Calculated properties

Compound & System & Functional & Remark & Result \\
\hline
gas-phase formation of GaH(CH₃)₂ and Al(CH₃)₃ from Ga(CH₃)₃ and AlH(CH₃)₂ via ligand exchange & - & ωB97X-D3(BJ) & - & distance between the newly bonded Ga and H atoms in the first product 1.58 angstrom; Mayer bond order of the new Ga-H bond in the first product 0.94; Hirshfeld partial charge on the Ga atom of the first product 0.47 e; length of the newly formed Al–C bond in the second product 1.96 angstrom; MBO of the newly formed Al–C bond in product 2 1.05; Hirshfeld atomic charge of Al in the second reaction product 0.59 e \\
gaseous GaH(NEtMe)⁺ & singlet, cation of: (ethylmethylamido)hydridogallium & ωB97X-D3(BJ) & - & distance between the central Ga atom and a coordinating H atom 1.514 angstrom; interatomic distance d(Ga-N) 1.751 angstrom; H–Ga–N angle 175 ° \\
gaseous GaH(NMe2)⁺ & singlet, cation of: (dimethylamido)hydridogallium & ωB97X-D3(BJ) & - & distance between the central Ga atom and a coordinating H atom 1.509 angstrom; interatomic distance d(Ga-N) 1.739 angstrom; H–Ga–N angle 180 ° \\
gaseous GaH2(PH3)⁻ & singlet, anion of: dihydrido(phosphine)gallium & ωB97X-D3(BJ) & - & distance between the central Ga atom and a coordinating H atom 1.681 angstrom; interatomic distance d(Ga-P) 2.547 angstrom; angle H-Ga-H 98 °; smallest H–Ga–P bond angle 88 °; θ_max(H–Ga–P) 90 ° \\
gaseous GaHCl2 & - & PBE0-D3(BJ) & - & d_Ga-H (central atom-ligand bond) 1.528 angstrom; d_Ga-Cl (central atom-ligand bond) 2.119 angstrom; IAO partial charge of the central Ga atom 0.76 e; Bader charge of the central Ga atom 1.45 e \\
gaseous GaH2(NEt2)⁻ & doublet, anion of: (diethylamido)dihydridogallium & ωB97X-D3(BJ) & the ion is at best metastable & distance between the central Ga atom and a coordinating H atom 1.620 angstrom; interatomic distance d(Ga-N) 1.944 angstrom; angle H-Ga-H 114 °; smallest H–Ga–N bond angle 105 °; θ_max(H–Ga–N) 111 ° \\
gaseous GaH2Ph & name: dihydrido(phenyl)gallium & ωB97X-D3(BJ) & - & distance between the central Ga atom and a coordinating H atom 1.570 angstrom; distance between the central Ga atom and a coordinating C atom 1.948 angstrom; C–Ga–H angle 119 °; angle H-Ga-H 121 ° \\
gas-phase formation of GaH(CH₃)₂ and BH₂CH₃ from Ga(CH₃)₃ and BH₃ via ligand exchange & - & ωB97X-D3(BJ) & - & distance between the newly bonded Ga and H atoms in the first product 1.58 angstrom; Mayer bond order of the new Ga-H bond in the first product 0.94; Hirshfeld partial charge on the Ga atom of the first product 0.47 e; length of the newly formed B–C bond in the second product 1.56 angstrom; MBO of the newly formed B–C bond in product 2 1.16; Hirshfeld atomic charge of B in the second reaction product 0.18 e \\
gaseous [GaH2(OH)]2 & - & PBE0-D3(BJ) & - & d_Ga-H (central atom-ligand bond) 1.547 angstrom; d_Ga-O (central atom-ligand bond) 1.959 angstrom; IAO partial charge of the central Ga atom 0.72 e; Bader charge of the central Ga atom 1.46 e; d(M···M), M = central atom 2.949 angstrom \\
gaseous GaH3(NHMe2) & - & PBE0-D3(BJ) & - & d_Ga-H (central atom-ligand bond) 1.569 angstrom; d_Ga-N (central atom-ligand bond) 2.127 angstrom; IAO partial charge of the central Ga atom 0.27 e; Bader charge of the central Ga atom 1.20 e \\
gaseous GaHI⁻ & singlet, anion of: hydridoiodogallium & ωB97X-D3(BJ) & - & interatomic distance d(Ga-H) 1.699 angstrom; interatomic distance d(Ga-I) 2.763 angstrom; H–Ga–I angle 92 ° \\